First-principles data

a-InGaZnO4 obtained at a quenching rate of 3 K ps⁻¹, metal with a share of the trapped electrons at interstitial H (charge -1; with two electrons trapped on metals)
functional: r2SCAN ΔSCF
remark: not checked against measurements; a learned potential made the glass; some sites may ionize in a larger cell; some sites aren't minima in HSE06; most sites include a lasting rearrangement of the glass; most sites are probably less stable than at charge +1
In 3d ΔBE spread (1σ over the 28 selected sites that are In): 0.33 eV